Computed values

Formula & Space group & Case & Functional & Remark & Result \\
\hline
W$_{2}$Ru$_{5}$Ni & Amm2 & (001) biaxial strain, ε$_{∥}$ = +2%, ε$_{⊥}$ = 0 & MS-B86bl & doubtful: the average over energy may be far from the value at the Fermi level itself, and can even change the other way & density of states within about 0.2 eV of the Fermi level 0.678 states/eV per atom \\
Sc4Ru & I4/m & - & LDA & - & density of states within about 0.2 eV of the Fermi level 1.136 states/eV per atom \\
Fe$_{3}$Ni & P2/m & under uniaxial strain of -1% in the [100] direction & GGA-PBEsol & - & density of states within about 0.2 eV of the Fermi level 1.050 states/eV per atom; mean Fermi velocity 2.663 10⁵ m/s; spin polarisation near the Fermi level -34.40 %; largest spin moment on one atom 2.433 μB; energy relative to the unstrained cell 1.420 meV/atom; uniaxial stress, positive in tension -3.565 GPa \\
Co$_{2}$Pt$_{2}$Ni$_{3}$ & C2/m & under uniaxial strain of +1.6% in the [010] direction & LDA & - & density of states within about 0.2 eV of the Fermi level 1.176 states/eV per atom; spin polarisation near the Fermi level -59.89 %; largest spin moment on one atom 1.704 μB \\
TiSnTaS$_{6}$ & P3m1 & under uniaxial strain of -1% in the [11$\bar{2}$0] direction & N12 & - & density of states within about 0.2 eV of the Fermi level 0.310 states/eV per atom \\
TaAu5 & P4/mmm & +1.5% uniaxial strain along [100] & optB88-vdW & - & density of states within about 0.2 eV of the Fermi level 0.456 states/eV per atom; energy relative to the unstrained cell 1.277 meV/atom; uniaxial stress, positive in tension 1.424 GPa \\
Sc$_{2}$InS & P6$_{3}$/mmc & - & GGA-PBEsol & - & density of states within about 0.2 eV of the Fermi level 0.514 states/eV per atom; shear modulus (Hill average) 50.06 GPa; Young's modulus (Hill average) 125.0 GPa; elastic constant C11 134.9 GPa; elastic constant C12 45.71 GPa; elastic constant C13 60.26 GPa \\
Au$_{2}$AgCu$_{2}$Sn$_{2}$ & C2/m & - & GGA-PBEsol & doubtful & density of states within about 0.2 eV of the Fermi level 0.328 states/eV per atom \\